Calculated properties

At the r2SCAN level, the (100) surface of Pd5ZnP in P4/mmm (ending in Pd2Zn over Pd3P and, on the other side, ending in Pd3P over Pd2Zn) shows a mean surface energy γ of 1.52 J/m^2 and an average isotropic surface stress (positive = tensile) of 1.8 N/m.

According to r2SCAN+rVV10, InHg2CuSe4(100) in Cm (terminated by 1.5 Hg (out of 2 Hg), with Se beneath and, on the other side, terminated by 0.5 Hg (out of 2 Hg), with 2 Se beneath) has a mean surface energy γ of 0.53 J/m^2 and an average isotropic surface stress (positive = tensile) of 0.8 N/m.

At the r2SCAN level, AlFeMn2(010) in Pmmm (Mn-terminated, with Fe beneath and, on the other side, Mn-terminated, with Al beneath) shows a mean surface energy γ of 1.91 J/m^2 and an average isotropic surface stress (positive = tensile) of 0.5 N/m.

According to r2SCAN, the (111) surface of HfNiIrAl in F-43m (ending in Hf over Ir and, on the other side, ending in Ni over Al) has a mean surface energy γ of 2.12 J/m^2 and an average isotropic surface stress (positive = tensile) of 3.9 N/m.

At the r2SCAN level, the (100) surface of A15 Nb3Sn in Pm-3n (ending in Nb over Nb2Sn and, on the other side, ending in Nb2Sn over Nb) shows a mean surface energy γ of 2.10 J/m^2 and an average isotropic surface stress (positive = tensile) of 2.6 N/m.

At the r2SCAN level, the (001) surface of alpha-Ta5Si3 in I4/mcm (ending in Si over 2 Ta and, on the other side, ending in 2 Ta over TaSi2) shows a mean surface energy γ of 3.01 J/m^2 and an average isotropic surface stress (positive = tensile) of 1.3 N/m.

At the r2SCAN level, Co3TbB2(10-10) in P6/mmm (B-terminated, with 2 Co beneath and, on the other side, TbCo-terminated, with B beneath) shows a mean surface energy γ of 2.62 J/m^2 and an average isotropic surface stress (positive = tensile) of 0.6 N/m.

At the r2SCAN level, ZnPdLaCa(011) in Amm2 (terminated by half a layer of Ca, with Pd beneath and, on the other side, terminated by half a layer of Ca, with La beneath) shows a mean surface energy γ of 0.92 J/m^2 and an average isotropic surface stress (positive = tensile) of 0.7 N/m.

At the r2SCAN level, the (10-11) surface of C14 Laves phase NbFe2 in P63/mmc (ending in Nb over Fe and, on the other side, ending in Nb over 2 Fe) shows a mean surface energy γ of 2.74 J/m^2 and an average isotropic surface stress (positive = tensile) of 1.6 N/m.

At the r2SCAN level, the (0001) surface of ScMgAu2Si2 in P-6m2 (ending in Au over Si and, on the other side, ending in Mg over Au) shows a mean surface energy γ of 1.01 J/m^2 and an average isotropic surface stress (positive = tensile) of -1.1 N/m.

According to r2SCAN, CuPtSr2P2(10-12) in P-6m2 (PtP-terminated, with 2 Sr beneath and, on the other side, CuP-terminated, with 2 Sr beneath) has a mean surface energy γ of 0.86 J/m^2 and an average isotropic surface stress (positive = tensile) of 0.3 N/m.

According to r2SCAN, dicobalt arsenide(131) in Amm2 (terminated by 0.5 As (out of CoAs), with 2 As beneath and, on the other side, terminated by CoAs0.5 (out of CoAs), with 3 Co beneath) has a mean surface energy γ of 1.27 J/m^2 and an average isotropic surface stress (positive = tensile) of 2.1 N/m.